Task: estimate the DD-PBE0 on r²SCAN+rVV10 geometries result for rocksalt SrO with 2 Sr replaced by Ba in a supercell of 16 formula units (one quasi-random cell, stress-free, space group Fmmm) (remark: not checked against measurements).
Answer: computed energy band gap 5.21 eV

Q: What does r²SCAN+rVV10 give for polar orthorhombic (Pca21) HfO2 with La on 6.25% of the cation sites and Ta on 6.25% of the cation sites (clamped to the polar phase's (001) plane at -2% biaxial strain, in its own lowest orientation, one quasi-random Hf28La2Ta2O64 cell) (remark: not checked against measurements)?
A: The computed energy band gap (counting any defect levels) is 4.13 eV.

Task: estimate the HSE06 on r²SCAN+rVV10 geometries result for Pca2₁ HfO2 with an uncompensated oxygen-vacancy concentration of 3.12% of the O sublattice ((001) film at -2% biaxial strain, Hf32O62 cell, lowest unconstrained path found for polarization reversal in 32 formula units).
Answer: computed energy band gap (at the transition state) 2.29 eV

Task: estimate the HSE06 on r²SCAN+rVV10 geometries result for wurtzite Al0.67Sc0.33N co-doped with Si on 8.33% of cation sites and C on 8.33% of anion sites (stress-free, one quasi-random Al28Sc16Si4C4N44 cell, lowest unconstrained path found for polarization reversal in 48 formula units).
Answer: computed energy band gap (at the transition state) 3.28 eV

Task: estimate the HSE06 on r²SCAN+rVV10 geometries result for Sc-substituted polar orthorhombic Hf0.25Zr0.75O2 with Sc on 12.5% of cation sites and 3.12% of the O sites vacant to compensate it (stress-free, one quasi-random Zr21Hf7Sc4O62 cell, uniform polarization reversal with oxygen crossing the cation planes, through Pbcm).
Answer: computed energy band gap (at the transition state) 4.57 eV

Q: What does rev-vdW-DF2 give for a PtSSe (S-Pt-Se from the bottom) on ZrS2 bilayer in AbC BcA stacking (sites lettered from the bottom, anions in capitals, strained to a common lattice) (remark: not checked against measurements)?
A: The computed energy band gap is 0.79 eV.

Q: What does r²SCAN+rVV10 give for P42/nmc tetragonal Hf0.5Zr0.5O2, Zn on 3.12% of cation sites, compensating O vacancies on 1.56% of O sites (clamped to the polar phase's (111) plane at +2% biaxial strain, in its own lowest orientation, one quasi-random Zr16Hf15ZnO63 cell) (remark: not checked against measurements; the tetragonal cell is distorted, and is tetragonal only on average)?
A: The computed energy band gap (counting any defect levels) is 4.51 eV.

Task: estimate the DFT-r2SCAN result for Lu:ZrO2 in the antipolar Pbca phase, 6.25 cation% Lu, with compensating V_O on 1.56% of O sites (clamped to the polar phase's (111) plane at +2% biaxial strain, in its own lowest orientation, one quasi-random Zr30Lu2O63 cell) (remark: not checked against measurements).
Answer: computed energy band gap (counting any defect levels) 4.05 eV

Task: estimate the DFT (LDA) result for zinc blende Al0.75Sc0.25N with Mg on 4.17% of the cation sites and Hf on 4.17% of the cation sites (stress-free, one quasi-random Al32Sc12Hf2Mg2N48 cell) (remark: the same calculation in HSE06 missed its lab check).
Answer: computed energy band gap (counting any defect levels) 2.53 eV

Task: estimate the r²SCAN+rVV10 result for a GaSe-supported ZrSSe layer (Se-Zr-S bottom to top) in AbbA BaC registry (sites lettered from the bottom, anions in capitals, strained to a common lattice) (remark: not checked against measurements).
Answer: computed energy band gap 0.79 eV

Q: What does r²SCAN+rVV10 give for an α-In2Se3-like In2S3 homobilayer in AcBbA BcCaB registry (bottom layer tetrahedral side up, top layer tetrahedral side down) (under a vertical pressure of 4 GPa, sites lettered from the bottom, anions in capitals) (remark: not checked against measurements; a layer's own planes slip at some shifts, so it may keep its form only by symmetry)?
A: The computed energy band gap is 1.41 eV.

Task: estimate the DFT-HSE06 result for tetragonal (P42/nmc) HfO2 with Sr on 6.25% of the cation sites and Ta on 12.5% of the cation sites (stress-free, one quasi-random Hf26Ta4Sr2O64 cell) (remark: not checked against measurements; the tetragonal cell is distorted, and is tetragonal only on average).
Answer: computed energy band gap (counting any defect levels) 5.12 eV

Q: What does DFT (LDA) give for Sr:Hf0.5Zr0.5O2 in the antipolar Pbca phase, 3.12 cation% Sr, with compensating V_O on 1.56% of O sites (clamped to the polar phase's (001) plane at +3% biaxial strain, in its own lowest orientation, one quasi-random Zr16Hf15SrO63 cell) (remark: not checked against measurements)?
A: The computed energy band gap (counting any defect levels) is 3.80 eV.

Task: estimate the DFT-r2SCAN result for the antipolar Pbca phase of HfO2 with Sc and V substituted on 9.38% and 9.38% of the cation sites, respectively (stress-free, one quasi-random Hf26Sc3V3O64 cell) (remark: not checked against measurements).
Answer: computed energy band gap (counting any defect levels) 1.94 eV

Q: What does HSE06 on r²SCAN+rVV10 geometries give for polar orthorhombic (Pca21) Hf0.25Zr0.75O2 with Y on 12.5% of the cation sites and compensating vacancies on 3.12% of the O sites (stress-free, one quasi-random Zr21Hf7Y4O62 cell, lowest unconstrained path found for polarization reversal in 32 formula units) (remark: a more distorted form of the stress-free polar phase is lower)?
A: The computed energy band gap (at the transition state) is 5.40 eV.

Q: What does HSE06 on r²SCAN+rVV10 geometries give for wurtzite AlN co-doped with Mg (12.5% of cation sites) and W (4.17% of cation sites) (stress-free, one quasi-random Al40Mg6W2N48 cell, lowest unconstrained path found for polarization reversal in 48 formula units)?
A: The computed energy band gap (at the transition state) is 2.40 eV.